First-principles data

Formula, Space group, Case, Functional, Remark, Result
InTi, Pmma, -, mTASK, -, density of states within about 0.2 eV of the Fermi level 0.801 states/eV per atom
Hf3TiSe8, R-3m, "neutral Se interstitial, 24-atom cell", vdW-DF-cx, "doubtful: the cell, or its vacuum, may be too small for this result", calculated gap between filled and empty levels 0.058 eV
SnIn2CdO6, R3, "neutral Cd on the In site (Cd_In) (site 2 of 2), relative to the pure elements, supercell of 30 atoms", TPSS, doubtful: it includes the strain energy of another functional's geometry, formation energy 3.04 eV
disodium peroxide (NaO), P63/mmc, "(11-20) face, film 3.7 angstroms in thickness", DFT-PBEsol, -, surface energy 0.59 J/m2
NpNaCO5, Pmn21, -, DFT-HSE06, -, net magnetic moment 0.25 μB/atom
(010) Cd2CaCs2S4 surface, C2/m, film 6.3 angstroms in thickness, DFT-r2SCAN, doubtful: the cell's symmetry or starting geometry may have kept it from a lower structure, surface energy 0.58 J/m2
Pd4Mn, I4/m, -, DFT-HSE06, not the ground state, calculated band gap 0.00 eV
(100) ordered PbSnS1.5Te0.5 surface, P-1, film 13.8 angstroms in thickness, DFT-r2SCAN, "doubtful: the cells may differ in a second way, such as a distortion that only some of them made, so their differences needn't come from the stated change", mean distance to the nearest neighbour 2.745 Å
sulphotsumoite (Bi3Te2S), -, "Cr on the Bi site (Cr_Bi) (next to 3 Bi), 1 out of 18", MS0, "doubtful: the moment doesn't fit the electron count, so bands are partly filled on this k-mesh", net spin moment of the cell 3.231 μB; largest spin moment on one atom 3.699 μB
Au2NiMg4, R-3m, "neutral Au on the Ni site (Au_Ni), relative to the pure elements, supercell of 28 atoms", DFT-HSE06, doubtful: it includes the strain energy of another functional's geometry, formation energy -0.74 eV
(010) Zn5Rh6B surface, Immm, film 8.9 angstroms in thickness, DFT-HSE06, -, calculated band gap 0.00 eV
ordered Zr0.25Ti0.75N, I4/mmm, -, DFT-PBEsol, -, density of states within about 0.4 eV of the Fermi level 0.423 states/eV per atom
Au3Ag4, Immm, "(010) surface, 4.1 Å film", DFT-HSE06, doubtful, density of states within about 0.2 eV of the Fermi level 0.285 states/eV per atom
Al6Rh6Si2Ge, R-3, -, PET-MAD-S 1.6 (machine-learned potential), -, formation energy -0.82 eV/atom
Hg6SeTe5, P2, "neutral Te-on-Hg antisite (site 2 of 4), 24-atom cell", DFT-r2SCAN, -, mean outward shift of the defect site's first shell of neighbours 0.142 Å; largest shift of a host atom 0.246 Å
ordered AlP0.8Sb0.2, Cm, "neutral vacant P site (Va_P) (site 3 of 4), 50-atom host supercell", DFT-r2SCAN, doubtful: two programs disagree under PBEsol, net spin moment of the cell 1 μB
In3Se, R-3m, "(10-10) surface, 5.7 Å film", DFT-HSE06, -, density of states within about 0.2 eV of the Fermi level 0.261 states/eV per atom
marcasite-type NiSe2, Pnnm, "(100) surface, 7.3 Å film", DFT-HSE06, -, density of states within about 0.2 eV of the Fermi level 0.662 states/eV per atom
BaGa4O7, P63/m, -, DFT-HSE06, -, calculated band gap 4.90 eV
tantalum disilicide (TaSi2), P3212, "neutral vacant Si site (Va_Si), 27-atom host supercell", DFT-r2SCAN, -, mean outward shift of the defect site's first shell of neighbours -0.032 Å; largest shift of a host atom 0.108 Å
IrRu3, P63/mmc, "Ni on the Ru site (Ni_Ru), 1 out of 18", DFT-HSE06, -, density of states within about 0.4 eV of the Fermi level 0.675 states/eV per atom
Pd2PtGe2, Cmc21, -, DFT-PBEsol, -, density of states within about 0.2 eV of the Fermi level 0.354 states/eV per atom; shear modulus (Hill average) 37.06 GPa; Young's modulus (Hill average) 103.3 GPa; Poisson's ratio (Hill average) 0.394; longitudinal speed of sound in a polycrystal 4.233 km/s; transverse speed of sound in a polycrystal 1.770 km/s
Ti2V2Mn, I4/mmm, "(110) surface, 8.5 Å film", WC, doubtful: it includes the strain energy of another functional's geometry, surface energy 2.47 J/m2
(110) AlIrTcTa surface, F-43m, film 10.9 angstroms in thickness, DFT (LDA), -, density of states within about 0.2 eV of the Fermi level 0.515 states/eV per atom